Simulation summary

We ran rev-vdW-DF2 on an interstitial chlorine impurity just beneath the (100) face of copper (1.7 Cl atoms/nm², most stable site 2.15 to 4.3 Å deep) (remark: metastable, as a structure with a displaced host atom lies over 1 eV lower) and found that its largest atomic displacement in the host lattice is 0.62 Å and its deformation energy E_def of the host lattice is 3.01 eV.